First-principles data

Task: estimate the HSE06 at r²SCAN's lattice result for the oxygen-oxygen pair (O$_{\mathrm{C}}$–O$_{\mathrm{C}}$) in 4H-SiC (4H host, C1-symmetric defect of net charge 0).
Answer: mean O–Si distance over 2 neighbors of the defect O with the shorter nearest-Si distance 1.687 angstrom and mean O–Si distance over 2 neighbors of the defect O with the longer nearest-Si distance 1.807 angstrom

Q: What does optB88-vdW//rev-vdW-DF2 give for SiCl$_2$(CH$_3$)$_2$ on Ru(0001) (remark: the same calculation in rev-vdW-DF2 missed its lab check)?
A: The adsorption energy E$_{ads}$ (negative = bound) is -0.76 eV and the formation energy relative to CH$_4$(g), SiH$_4$(g), HCl(g) and H$_2$(g) is -2.26 eV.

Task: estimate the r²SCAN on r²SCAN+rVV10 geometries result for a Se atom (in C6H17HfN2Se; bonded to H and Hf; accepting an H bond from O) of the adsorbed product of the step O-Hf(NEtMe)3* + H2Se → O-Hf(NEtMe)2(SeH)* + HNEtMe (earlier: Hf(NEtMe)4 binds at O-H and loses NEtMe as HNEtMe) on (101) surface of α-cristobalite SiO$_2$ with a single-silanol density of 4.9 nm⁻² (θ = 0.61 nm⁻²) (remark: the product may have lower forms).
Answer: Bader effective charge of selenium in the ground state -0.49 e, final-state partial charge on Se from Bader analysis, including the charge of the core hole -0.13 e and adsorbate Bader electron gain in the core-hole state (overstates charge transfer) 0.14

Task: estimate the r²SCAN with HSE06 band edges result for Ag on Cd's site in zinc-blende CdS (F-43m) (with the pure elements as reservoirs) (remark: not checked against measurements).
Answer: formation energy (E$_F$ = E$_g$/2) 2.14 eV and stable charge state q at midgap E$_F$ -1 e

Q: What does HSE06 on r²SCAN geometries give for a Zn atom (bonded to 4 O; 2.40 Å from the defect) at an O vacancy (charge +2; the missing O was bonded to 1 In, 1 Ga and 2 Zn; nearest metals Zn at 2.4 Å, Zn at 2.4 Å, Ga at 2.6 Å, Zn at 3.3 Å and Ga at 3.4 Å) in amorphous In-Ga-Zn-O (In:Ga:Zn = 1:1:2) (remark: such values missed their lab check; a learned potential made the glass; includes a lasting rearrangement of the glass)?
A: The ⁶⁷Zn C_Q is 30.6 MHz.

Q: What does DD-PBE0 + transition-state theory with r²SCAN prefactors give for H interstitial in amorphous InGaZnO$_4$ (cooling rate 3 K/ps) (168-atom supercell, sample 4) (remark: a learned potential made the glass; the activation energy is too high, to judge by measurements)?
A: The defect diffusivity at 100 °C in charge state +1, as log10(D in cm²/s) is -17.9, the defect diffusivity at 200 °C in charge state +1, as log10(D in cm²/s) is -14.5, the defect diffusivity at 300 °C in charge state +1, as log10(D in cm²/s) is -12.1 and the defect diffusivity at 400 °C in charge state +1, as log10(D in cm²/s) is -10.5.

Task: estimate the HISS result for fluorine at a substitutional site (F$_{\mathrm{C}}$) in cubic C (Fd$\bar{3}$m) (M$_{tot}$ = 2 μ_B at q = -1, M$_{tot}$ = 1 μ_B at q = -2) (remark: this method missed its lab check).
Answer: (-1/-2) charge transition level above the VBM 5.60 eV and (-1/-2) charge transition level below the CBM 0.42 eV

Q: What does DD-RSH-CAM give for a carbon atom occupying a beryllium lattice site (C$_{\mathrm{Be}}$) in wurtzite BeO (P6$_3$mc) (remark: a charge may not be stable; the host's gap may be too wide)?
A: The (+2/+1) charge transition level above the VBM is 6.51 eV, the (+2/+1) charge transition level below the CBM is 5.16 eV, the (+1/0) charge transition level above the VBM is 6.52 eV, the (+1/0) charge transition level below the CBM is 5.15 eV, the (0/-1) charge transition level above the VBM is 7.07 eV and the (0/-1) charge transition level below the CBM is 4.60 eV.